{"formula": "SrLa₃Ga₂", "sg": "No. 26", "xc": "DFT (r2SCAN)", "formation energy [eV per atom]": -0.4}
{"formula": "CaTaSbO₆", "sg": "No. 163", "xc": "DFT (r2SCAN)", "mean Bader basin volume (Ca) [Å³]": 12.6, "mean Bader basin volume (Ta) [Å³]": 9.1, "mean Bader basin volume (Sb) [Å³]": 8.9, "mean Bader basin volume (O) [Å³]": 15.0}
{"formula": "AgC6F5", "sg": "Cmcm", "xc": "r²SCAN + spin-orbit coupling", "valence spin splitting [meV]": 0.00, "valence spin splitting coefficient α [eV Å]": 0.00, "conduction spin splitting [meV]": 0.00, "conduction spin splitting coefficient α [eV Å]": 0.00}
{"formula": "RhPdPtSb", "sg": "P4/nmm", "xc": "DFT (r2SCAN)", "interband ε2 (3 eV)": 12, "interband ε2 (5 eV)": 8.4}
{"formula": "Tl₃Ce₃FeSe₈", "sg": "No. 166", "xc": "r²SCAN+rVV10", "mean Bader basin volume (Tl) [Å³]": 31.8, "mean Bader basin volume (Ce) [Å³]": 20.7, "mean Bader basin volume (Fe) [Å³]": 12.1, "mean Bader basin volume (Se) [Å³]": 34.7}
{"formula": "Cs₄PbCd₃Cl₁₂", "sg": "No. 229", "xc": "r²SCAN+rVV10", "distance to the next valence band [eV]": 0.93}
{"formula": "La₂ZrAu₃Al₄", "sg": "No. 115", "xc": "DFT (r2SCAN)", "electrons per atom (filled shells, La 5d)": 2.2, "band centre from the Fermi level (filled shells, La 5d) [eV]": -2.07, "electrons per atom (filled shells, La 4f)": 0.2, "band centre from the Fermi level (filled shells, La 4f) [eV]": -1.47, "electrons per atom (filled shells, Zr 4d)": 3.1, "band centre from the Fermi level (filled shells, Zr 4d) [eV]": -1.46}
{"formula": "Sc₂FeGa₃", "sg": "No. 194", "xc": "DFT (r2SCAN)", "density [g/cm³]": 5.96}
{"formula": "La₃Fe₂Ga₃", "sg": "No. 12", "xc": "DFT (r2SCAN)", "field gradient Vzz (Fe) [×10²¹ V/m²]": 7.38, "field gradient's asymmetry (Fe)": 0.99}
{"formula": "V₅Ni₄Pd", "sg": "No. 123", "xc": "DFT (r2SCAN)", "electrons per atom (filled shells, V 3d)": 4.0, "band centre from the Fermi level (filled shells, V 3d) [eV]": -1.87, "electrons per atom (filled shells, Ni 3d)": 8.8, "band centre from the Fermi level (filled shells, Ni 3d) [eV]": -2.47, "electrons per atom (filled shells, Pd 4d)": 9.2, "band centre from the Fermi level (filled shells, Pd 4d) [eV]": -3.96}
{"formula": "YPt4", "sg": "Imma", "xc": "DFT (r2SCAN)", "electrons per atom (filled shells, Y 4d)": 2.1, "band centre from the Fermi level (filled shells, Y 4d) [eV]": -3.29, "electrons per atom (filled shells, Pt 5d)": 9.0, "band centre from the Fermi level (filled shells, Pt 5d) [eV]": -3.15}
{"formula": "SrRhBi₂", "sg": "No. 63", "xc": "r²SCAN+rVV10", "interband ε2 (0.5 eV)": 50, "interband ε2 (0.75 eV)": 33, "interband ε2 (1 eV)": 31, "interband ε2 (1.25 eV)": 23, "interband ε2 (1.5 eV)": 20, "interband ε2 (2 eV)": 13}
{"formula": "Ni2Mn3Nb(PO4)6", "sg": "P1", "xc": "r²SCAN+U", "net magnetic moment [μB per atom]": 0.1}
{"formula": "SrFe(PO4)F2", "sg": "P21/c", "xc": "r²SCAN+U", "mean Bader charge (Sr) [e]": 1.74, "mean Bader charge (Fe) [e]": 2.08, "mean Bader charge (P) [e]": 3.87, "mean Bader charge (O) [e]": -1.53, "mean Bader charge (F) [e]": -0.79}
{"formula": "Ru3Ir", "sg": "Pmm2", "xc": "DFT (r2SCAN)", "volume [Å³ per atom]": 14}
{"formula": "Au₅Zn₂In", "sg": "No. 65", "xc": "DFT (r2SCAN)", "electrons per atom (filled shells, Au 5d)": 9.7, "band centre from the Fermi level (filled shells, Au 5d) [eV]": -4.93, "electrons per atom (filled shells, Zn 3d)": 10, "band centre from the Fermi level (filled shells, Zn 3d) [eV]": -7.87, "electrons per atom (filled shells, In 5s)": 1.3, "band centre from the Fermi level (filled shells, In 5s) [eV]": -6.17}